formula	case	method	remark	result
clean Ru(0001) surface	reaction Ru(EtCp)2 → C14H17Ru* + H* (by C-H scission; Ru(EtCp)2 = bis(ethylcyclopentadienyl)ruthenium) at a full inhibitor layer of butyltrihydroxysilane (bound by Si(nBu)(OH)3 → SiC4H11O3* + ½ H2; 5.1 per nm²), 10 Pa gas pressure, 1.57 nm² cell	transition-state theory on optB88-vdW//r2SCAN+rVV10	not checked against measurements; from a constrained structure, not a true saddle; the final products' energy is unknown; with estimated vibrations	log10(net TOF / s⁻¹) at 150 °C, without competing reactions -51.2; log10(net TOF / s⁻¹) at 250 °C, without competing reactions -41.8; log10(net TOF / s⁻¹) at 350 °C, without competing reactions -35.3
amorphous SiO2 with 4.1 OH/nm²	(1,3-cyclohexadiene)(methylcyclopentadienyl)iridium adsorbed on a full inhibitor layer of (dimethylamino)trimethylsilane (bound by SiMe3(NMe2) + H* → SiC3H9* + C2H7N; 2.8 per nm²), less one molecule per cell,, 10 Pa gas pressure, 1.45 nm² cell	transition-state theory on r2SCAN+rVV10	not checked against measurements; one patch of a glass that a learned potential made; the slab has a lower form; with estimated vibrations	base-10 logarithm of the equilibrium fractional coverage of the intact adsorbate at 250 °C, without reactions -8.4
bare Cu(111)	reaction [C2H3O2]* + HfCp(OMe)3 → OMe* + [C2H3O2]Hf(C5H5)(OMe)2* (HfCp(OMe)3 = (cyclopentadienyl)trimethoxohafnium) at a full inhibitor layer of acetic acid (bound by AcOH → C2H3O2* + ½ H2; 6.7 per nm²), less one molecule per cell,, 1.48 nm² cell, gas at 10 Pa	transition-state theory on r2SCAN+rVV10	not checked against measurements; the product can fall back, so it assumes a further step that takes 1 s; with estimated vibrations	log10(net TOF / s⁻¹) at 150 °C, without competing reactions -7.9; log10(net TOF / s⁻¹) at 250 °C, without competing reactions -9.4; log10(net TOF / s⁻¹) at 350 °C, without competing reactions -10.5
model native oxide of Mo: a-MoO3, 4.1 OH nm⁻²	reaction O-H* + MoCl5 → O-MoCl4* + HCl at a full inhibitor layer of bis(dimethylamino)dimethylsilane (bound by SiMe2(NMe2)2 + H* → SiC4H12N* + C2H7N; 2.0 per nm²), less one molecule per cell,, 1.46 nm² supercell	r2SCAN+rVV10	not checked against measurements; one patch of a glass that a learned potential made; the reference layer relaxed to a lower form	adsorbed-product state energy with respect to the isolated reactants -1.10 eV; reaction energy from the separated reactants to the separated products -0.81 eV